Simulation summary

With scalar-relativistic r2SCAN, we obtain for the isolated neutral Cl–Nb diatomic system (lowest electronic state found) an E_HOMO at R = 2 Å of -3.80 eV.

With DFT (r2SCAN), we obtain for an H on metal at interstitial H (charge -1) in InGaZnO4 quenched into the amorphous state at 270 K ps⁻¹ (remark: such values missed their lab check, which had only other elements; a learned potential made the glass; some sites aren't minima in HSE06; some sites include a lasting rearrangement of the glass; most sites probably have a lower form) a size of the quadrupole coupling C_Q of ²H (mean over the 3 sites where it's bonded to 2 Zn) of 0.051 MHz.